DFT (r2SCAN) predicts that polar orthorhombic (Pca21) HfO2 with Y on 6.25% of the cation sites and compensating vacancies on 1.56% of the O sites ((001) film at 0% biaxial strain, one quasi-random Hf30Y2O63 cell, uniform polarization reversal through the tetragonal structure) (remark: not checked against measurements; the tetragonal structure is no minimum here, so the path may pass by others) has an energy barrier for polarization reversal of 71.0 meV per formula unit, an energy offset of the reversed-polarization state from the starting state, without dopant migration of 17.6 meV per formula unit and a c-axis spontaneous polarization, half the polarization change on switching of 47.4 μC/cm2.

hybrid DFT (HSE06) predicts that a complex of substitutional Au and substitutional N (Au_{Si}–N_{Si}) in diamond cubic silicon (space group #227) (net spin 1 μB at charge +1 and 2 μB at charge 0) (remark: the spin is unsure; such values missed their lab check) has a full width at half maximum of the emission band at 0 K for electron capture at charge +1 of 0.11 eV.

r2SCAN on r2SCAN+rVV10 geometries predicts that a C atom (in C4H12HfN2; bonded to 3 H and N; one of 4 alike) of the adsorbed product of the step Hf(NMe2)3* → Hf(NMe2)2* + NMe2* (earlier: Hf(NMe2)4 dissociates at its bond to NMe2) on bare monoclinic ZrO2(-111) (coverage 0.75 per nm²) (remark: the product may have lower forms) has a ground-state QTAIM charge of C of 0.25 e, an atoms-in-molecules (AIM) charge on C with the core vacancy present and its charge counted of -0.81 e, an adsorbate's uptake of Bader electrons in response to core ionisation (overstates the charge transfer) of 0.20 and a range of initial-state C 1s core-level shifts among like atoms (max − min) of 0.48 eV.

DFT (PBEsol) gives Mg/W co-doped zinc-blende GaN (37.5% Mg and 12.5% W, as fractions of cation sites) (stress-free, one quasi-random Ga24Mg18W6N48 cell) (remark: not checked against measurements) an a-axis lattice parameter of 4.621 Å.

rev-vdW-DF2//r2SCAN+rVV10 gives the etch step (*Ge)2GeBr2 + Br(g) → (*Ge)GeBr3 + *Ge• (Br• breaking the Ge-Ge back bond; once the site has reacted with 1 HBr) on Ge(100)-(2×1):H with one H on each dimer atom (1.28 nm² cell) (remark: r2SCAN+rVV10 missed its lab check on barriers; a barrierless path may exist; its electronic state is in doubt; semilocal DFT tends to lower or remove radicals' barriers; the path was followed in a higher electronic state; the saddle covers only part of the step) a reaction barrier with respect to the adsorbed reactant of 0.02 eV, a reverse reaction barrier with an intermediate as the initial state of 0.20 eV and an effective activation energy E_a,eff (largest uphill climb from any state to a later one) of 0.20 eV.

harmonic transition-state theory on r2SCAN+rVV10//rev-vdW-DF2 predicts that the reaction MoH2(Cp)* → MoH2* + (Cp)* on Si-terminated Mo5Si3(110) (remark: the same calculation in rev-vdW-DF2 missed its lab check on barriers; the saddle has no imaginary mode on a rigid slab; the barrier may be far too high, as the path may not begin at the reactant's lowest pose) has a log10 of the rate constant of the forward reaction in s⁻¹ at 200 °C of -14.1, a log10 of the rate constant of the forward reaction in s⁻¹ at 300 °C of -9.4, a log10 of the rate constant of the forward reaction in s⁻¹ at 400 °C of -6.0 and a log10 of the reverse rate coefficient in s⁻¹ per surface site at 300 °C, for unit coverages of the reacting species of 10.5.

PBEsol ΔSCF on r2SCAN+rVV10 geometries gives a Hf atom (bonded to 4 O, and to 2 O of the surface) of intact adsorbed Hf(OtBu)4 on hydroxylated monoclinic HfO2(-111) surface (2.3 terminal OH/nm², 2.3 bridging OH/nm²) (coverage 0.57 per nm²) (remark: its lab check passed, but had no case like this; its calibration, in a metal, may not carry over; less sure for a transition metal in a compound) a Hf 4f7/2 BE (vs. E_vac of the adsorbate-free surface, one-point calibration to experiment) of 21.00 eV.

DFT (r2SCAN) predicts that a Zn atom (bonded to 3 O; 3.48 Å from the defect) at an O vacancy (charge +2; the missing O was bonded to 2 Ga and 1 Zn; nearest metals Ga at 2.1 Å, Zn at 2.6 Å, Zn at 3.0 Å, Ga at 3.3 Å and Zn at 3.4 Å) in amorphous oxide of Ga and Zn in the atomic ratio 1:5 (remark: not checked against measurements; a learned potential made the glass; without the cell's charged background, about 0.2 eV higher per unit of positive charge; with the core hole its sign may differ) has an initial-state zinc 1s core-electron binding energy minus its mean value in the film without defects of 0.59 eV and a Zn 1s binding energy shift without final-state effects, relative to the same atom in the absence of the defect of -0.09 eV.

detailed balance with unit sticking on RPBE//rev-vdW-DF2 predicts that AlH(CH3)F adsorbed on Al/Ru-terminated RuAl(110) (remark: the same calculation in rev-vdW-DF2 missed its lab check on binding energies; some starts fell apart, so it may be short-lived) has a log10(k_d/s⁻¹) for desorption at 200 °C of -4.1, a log10(k_d/s⁻¹) for desorption at 300 °C of -0.4 and a log10(k_d/s⁻¹) for desorption at 400 °C of 2.2.

r2SCAN+rVV10//rev-vdW-DF2 gives the reaction 3 Rh(Me-amd)(CO)2(g) + 2 Si2H6(g) → Rh3Si4(s) + 3 CH3NCCH2(g) + 3 HCN(g) + 6 CO(g) + 21/2 H2(g) (Me-amd: N,N'-dimethylacetamidinate) (remark: this method missed its lab check, putting depositions too far uphill) a ΔE_rxn (electronic) of 8.99 eV, a free energy of reaction, ΔG_r, at 200 °C and a partial pressure of 1 bar for each gas of -3.84 eV, a free energy of reaction, ΔG_r, at 300 °C and a partial pressure of 1 bar for each gas of -6.10 eV and a free energy of reaction, ΔG_r, at 400 °C and a partial pressure of 1 bar for each gas of -8.37 eV.

hybrid DFT (HSE06) gives a complex of a N dopant on an O site and a S dopant on an O site (N_{O}–S_{O}) in B4 zinc(II) oxide (charge +2, spin 1/2, about C1 symmetry) a net unpaired spin on all nitrogen atoms combined of 0.42 electrons, a net unpaired spin on all oxygen atoms combined of 0.12 electrons, a net unpaired spin on all sulfur atoms combined of 0.34 electrons and a net unpaired spin on all zinc atoms combined of 0.12 electrons.

ωB97M-V/C-PCM//B3LYP-D4 gives aq. ClO⁻ oxidation of GeH(SiH3)(OH)-SiH3 (Ge-Si bond, cluster model for SiGe) (3 further explicit waters, etchant at 1 mol/L, multistep oxidation) (remark: this method missed its lab check) a reactant-complex free energy at 25 °C, referenced to the free reactants of 21.5 kJ mol⁻¹, a Gibbs free energy of the first transition state (Si-O bond formation) relative to the separated reactants at 25 °C of 33.6 kJ mol⁻¹, a Gibbs energy change on forming the intermediate (bond not yet broken) from the isolated reactants at 25 °C of 23.8 kJ mol⁻¹, a Gibbs energy of the second transition state relative to the separated reactants (Ge-O forms, Ge-Si breaks and O-Cl breaks, 25 °C) of 36.9 kJ/mol and a ΔG of the product complex vs. separated reactants (25 °C) of -415.4 kJ mol⁻¹.

PBEsol on HSE06 geometries predicts that a complex of a Hf dopant on an Al site and a Ti dopant on an Al site (Hf_{Al}–Ti_{Al}) in w-aluminum nitride (charge -1, spin 3/2, about C1 symmetry, nucleus: Hf with 4 N at 2.02 to 2.15 Å, part of the defect, 2.75 Å from the atom with the most spin) (remark: hardly checked against measurements for such a metal; the ground state is unsure; the orbital term is left out, and may be large; the isotropic part lacks core polarization) has a ¹⁷⁷Hf isotropic hyperfine parameter a_iso of 45.7 MHz and a ¹⁷⁷Hf anisotropic hyperfine parameter b (A∥ = a + 2b) of 8.92 MHz.

r2SCAN+rVV10 gives the band of the Si-O stretch of OH bonded to Si (mixed with the motion of the slab's own bonds; the higher in wavenumber of 2 such; 2 modes per cell) at the reacting site after the step O-HfCl3* + H2O → O-HfCl2(OH)* + HCl (earlier: HfCl4 binds at O-H and loses Cl as HCl) on (101) surface of α-cristobalite SiO2 with 4.9 Q³ silanols/nm² (1.6 nm² cell) (remark: not checked against measurements; the product may have lower forms) an IR intensity per cell from the dynamic dipole normal to the surface of 5.8 km/mol.

ωB97M-V//ωB97X-D3(BJ) gives the pre-reaction complex of the gas-phase ligand exchange ScHBr2 + AlH3 → ScH2Br + AlH2Br (singlet) (remark: not checked against measurements) an enthalpy at 298 K with respect to the infinitely separated reactants of -175.9 kJ mol⁻¹.

PBEsol ΔSCF on r2SCAN geometries gives As on Ga's site next to C on As's site in zinc-blende GaAs (space group F-43m) (charge -1, atom: C with 1 As at 2.05 Å and 3 Ga at 2.05 to 2.08 Å, part of the defect) (remark: such values missed their lab check; one k-point can split like atoms by about 0.3 eV; less sure, as charge may have moved towards the hole) a C 1s core-level shift with respect to C_As in the -1 charge state of -0.01 eV.